DFT results

When the 189Os Mössbauer spectrum of EuOs4Sb12 [Im-3] is calculated with r2SCAN+rVV10, the δ(Os) relative to the ¹⁸⁹Ir source is 0.72 mm/s.
We ran r²SCAN on SrFeGe₂ [No. 11] and found that its free-carrier plasma frequency is 2.07 eV, its rms band velocity at the Fermi level is 3.00 ×10⁵ m/s, its product of electrical resistivity ρ and carrier mean free path λ is 38.9 ×10⁻¹⁶ Ω m², its smallest principal plasma frequency is 1.06 eV, its maximum plasma frequency is 2.89 eV and its ρλ along the most favorable axis is 21.3 ×10⁻¹⁶ Ω m².
We ran r²SCAN on LaIrGa [P-62m] and found that its DOS at the Fermi level is 0.87 per eV per atom.
When ZrNbAu [P4/nmm] is calculated with r²SCAN, the DOS at the Fermi level is 0.80 per eV per atom.
When Ag₃MgF₇ [No. 12] is calculated with r²SCAN, the modulus of rigidity (G) is 20.2 GPa, the Young's modulus is 54.8 GPa, the Poisson's ratio ν is 0.35, the density is 5.44 g/cc, the incompressibility K is 54.9 GPa and the elastic anisotropy index Aᵁ is 1.3.
We ran r2SCAN+rVV10 on Mg₂Ga₂Se₂S₃ [No. 164] and found that its occupation n_4s per Ga atom is 1.0, its centre of gravity of the occupied Ga 4s states with respect to the top of the valence band is -7.42 eV, its occupation n_4p per Ga atom is 1.7, its occupation n_4p per Se atom is 4.4, its centre of gravity of the occupied Se 4p states with respect to the top of the valence band is -2.84 eV and its occupation n_3p per S atom is 5.2.
When Bi₄V₂O₁₁ [No. 5] is calculated with r²SCAN, the occupation n_2p per O atom is 4.9 and the centre of gravity of the occupied O 2p states with respect to the top of the valence band is -2.54 eV.
We ran r2SCAN+rVV10 on CsCu₂Br₂Cl [No. 63] and found that its occupation n_5p per Cs atom is 6.0, its centre of gravity of the occupied Cs 5p states with respect to the top of the valence band is -8.36 eV, its occupation n_3d per Cu atom is 9.9, its centre of gravity of the occupied Cu 3d states with respect to the top of the valence band is -1.07 eV, its occupation n_4p per Br atom is 5.6 and its centre of gravity of the occupied Br 4p states with respect to the top of the valence band is -3.40 eV.
When BaIrPd2Ga4 [R-3m] is calculated with r²SCAN, the absorption cross section per unit volume of a small sphere in water from 400 to 700 nm is 22 μm²/μm³ and the absorption cross section per unit volume of a small sphere in water from 700 to 1350 nm is 5.8 μm²/μm³.
We ran r²SCAN on ZrTi2 [Cmcm] and found that its partial DOS of Zr 4d states at EF per eV and Zr atom is 0.55 and its partial DOS of Ti 3d states at EF per eV and Ti atom is 0.87.
When Mg₂NbMoO₆ [No. 146] is calculated with r2SCAN+U, the compression modulus is 180 GPa.
When PtRhF₆ [No. 5] is calculated with r²SCAN, the atomic volume is 12.2 Å^3/atom.
We ran r²SCAN on LaSc₂Co [No. 123] and found that its mean atoms-in-molecules (AIM) basin volume for La is 35.2 Å^3, its mean atoms-in-molecules (AIM) basin volume for Sc is 15.0 Å^3 and its mean atoms-in-molecules (AIM) basin volume for Co is 27.0 Å^3.
We ran r²SCAN on Zr₆C₅ [No. 12] and found that its DOS at the Fermi level is 0.23 per eV per atom.
When SrYAgTe₂Se [No. 63] is calculated with r2SCAN+rVV10, the EFG tensor eigenvalue Vzz for Y is 1.61 ×10²¹ V/m², the asymmetry parameter η of the Y EFG tensor is 0.98, the EFG tensor eigenvalue Vzz for Te is 13.0 ×10²¹ V/m², the asymmetry parameter η of the Te EFG tensor is 0.11, the EFG tensor eigenvalue Vzz for Se is -7.65 ×10²¹ V/m² and the asymmetry parameter η of the Se EFG tensor is 0.78.
When ordered NbGe₀.₅Si₀.₅Sb [No. 115] is calculated with r²SCAN, the worst-axis resistivity scaling figure of merit ρ0 × λ is 57.8 ×10⁻¹⁶ Ω m².